- Ga₂S₃ (space group #109): PBEsol mean high-frequency relative permittivity 5.117, polarization-averaged long-wavelength refractive index 2.262, signed birefringence (nε − nω) -0.054; vs expt.: Ga2S3 (β, monoclinic, Cc): size of the birefringence = 0.0239 (single crystal); Ga2S3 (γ, F-43m): electronic permittivity = 5.8 (298 K, infrared reflectivity)
- ScSnIO₆ (space group #149): PBEsol (remark: doubtful) mean high-frequency relative permittivity 6.080, polarization-averaged long-wavelength refractive index 2.466
- GaAlNSb (space group #9): PBEsol (remark: doubtful) mean high-frequency relative permittivity 15.74, polarization-averaged long-wavelength refractive index 3.967
- Au2SbAsS4 (space group P1), -3% biaxial strain in the (010) plane, other dimensions held: PBEsol (remark: doubtful) mean high-frequency relative permittivity 11.97, polarization-averaged long-wavelength refractive index 3.459
- GaSbO4 (space group P21/c): r²SCAN+D3(BJ) mean high-frequency relative permittivity 4.049, polarization-averaged long-wavelength refractive index 2.012
- SrLiAs (space group #187): PBEsol (remark: doubtful) mean high-frequency relative permittivity 9.329, polarization-averaged long-wavelength refractive index 3.054
- K₂PI₅ (space group #107): PBEsol mean high-frequency relative permittivity 5.007, polarization-averaged long-wavelength refractive index 2.238, signed birefringence (nε − nω) -0.355
- RbIn₂TlSe₄ (space group #187), +1% biaxial strain in the (10-10) plane: PBEsol (remark: doubtful) mean high-frequency relative permittivity 9.363, polarization-averaged long-wavelength refractive index 3.060
- Li2InAlSe3S (space group P1): PBEsol mean high-frequency relative permittivity 5.424, polarization-averaged long-wavelength refractive index 2.329
- Sr₂La₂O₂S₃ (space group #12): r²SCAN+D3(BJ)-ATM mean high-frequency relative permittivity 4.308, polarization-averaged long-wavelength refractive index 2.076
- CsPbBr3 (space group I4/mcm): LDA (remark: doubtful) mean high-frequency relative permittivity 4.607, polarization-averaged long-wavelength refractive index 2.146
- HfThI₈ (space group #119): PBEsol mean high-frequency relative permittivity 6.909, polarization-averaged long-wavelength refractive index 2.629
- TlIn3Br4 (space group Cmmm): PBEsol (remark: doubtful) mean high-frequency relative permittivity 6.780, polarization-averaged long-wavelength refractive index 2.604
- NaLi₂AcP₂ (space group #164), -4.5% biaxial strain in the (0001) plane, other dimensions held: PBEsol (remark: doubtful) mean high-frequency relative permittivity 11.40, polarization-averaged long-wavelength refractive index 3.376
- CaPb₄S₅ (space group #87): PBEsol (remark: doubtful) mean high-frequency relative permittivity 13.37, polarization-averaged long-wavelength refractive index 3.656
- Zn₂TaN₃ (space group #36): r²SCAN+D3(BJ)-ATM mean high-frequency relative permittivity 6.361, polarization-averaged long-wavelength refractive index 2.522